Simulation summary

r²SCAN gives La2Cu (Cmcm, #63) a density of 6.28 g/cm^3, an energy above the lowest-energy combination of other phases of 28 meV atom⁻¹, a cohesive energy E_c of 4.01 eV per atom and a total density of states (TDOS) at E_F of 0.88 per eV per atom.
r²SCAN gives SrRu2 (Fd-3m) a density of 8.27 g/cm^3, a cohesive energy E_c of 4.45 eV per atom and a total density of states (TDOS) at E_F of 0.775 per eV per atom.
r²SCAN+rVV10 predicts that WCI2 (Imm2) has a density of 7.14 g/cm^3, an energy above the lowest-energy combination of other phases of 859 meV atom⁻¹, a cohesive energy E_c of 4.06 eV per atom and a total density of states (TDOS) at E_F of 0.28 per eV per atom.
r²SCAN+rVV10 predicts that Cs2ZrTe2S (Cmc21, #36) has a density of 4.43 g/cm^3, an energy above the lowest-energy combination of other phases of 42 meV atom⁻¹ and a cohesive energy E_c of 4.00 eV per atom.
r²SCAN predicts that Hf2MoB6 (R-3m) has a density of 10.09 g/cm^3, an energy above the lowest-energy combination of other phases of 68 meV atom⁻¹, a cohesive energy E_c of 6.96 eV per atom and a total density of states (TDOS) at E_F of 0.27 per eV per atom.
r²SCAN predicts that AgCuI2 (P-4m2, #115) has a density of 5.66 g/cm^3, an energy above the lowest-energy combination of other phases of 23 meV atom⁻¹ and a cohesive energy E_c of 2.56 eV per atom.
r²SCAN gives Li2ZnMo2N4 (R-3m, #166) a density of 5.52 g/cm^3, a cohesive energy E_c of 4.45 eV per atom and a total density of states (TDOS) at E_F of 0.186 per eV per atom.
r²SCAN+rVV10 predicts that 211 MAX phase Lu2SnC has a density of 9.85 g/cm^3, an energy above the lowest-energy combination of other phases of -56 meV atom⁻¹, a cohesive energy E_c of 5.84 eV per atom and a total density of states (TDOS) at E_F of 0.29 per eV per atom.
r²SCAN predicts that NaCaBO3 (P213, #198) has a density of 2.33 g/cm^3, an energy above the lowest-energy combination of other phases of 66 meV atom⁻¹ and a cohesive energy E_c of 5.69 eV per atom.
r²SCAN predicts that Sn2PN3 (Cmc21, #36) has a density of 5.64 g/cm^3, an energy above the lowest-energy combination of other phases of 244 meV atom⁻¹, a cohesive energy E_c of 4.07 eV per atom and a total density of states (TDOS) at E_F of 0.11 per eV per atom.
r²SCAN+rVV10 predicts that AgNO3 (P21/m, #11) has a density of 4.82 g/cm^3, an energy above the lowest-energy combination of other phases of 39 meV atom⁻¹ and a cohesive energy E_c of 3.60 eV per atom. Experiment gives AgNO3 (Pbca) a density of 4.35 g/cm³ (298 K).
r²SCAN gives MgAl2SiP4 (I-4) a density of 2.31 g/cm^3 and an energy above the lowest-energy combination of other phases of 38 meV atom⁻¹.
r²SCAN+rVV10 gives Li4BaCd (P4/nmm) a density of 2.89 g/cm^3 and a cohesive energy E_c of 1.74 eV per atom.
r²SCAN gives CuZnSb (F-43m, #216) a density of 6.93 g/cm^3, an energy above the lowest-energy combination of other phases of 219 meV atom⁻¹, a cohesive energy E_c of 2.51 eV per atom and a total density of states (TDOS) at E_F of 0.16 per eV per atom.
r²SCAN predicts that Zr4GaC3 (R-3m, #166) has a density of 6.52 g/cm^3, a cohesive energy E_c of 6.99 eV per atom and a total density of states (TDOS) at E_F of 0.202 per eV per atom.
GGA-PBEsol predicts that L12 ZrAl3 (Pm-3m) has a density of 4.24 g/cm^3 and a total density of states (TDOS) at E_F of 0.44 per eV per atom. Measurements on ZrAl3 (tetragonal, I4/mmm) find a density of 4.1 g/cm³.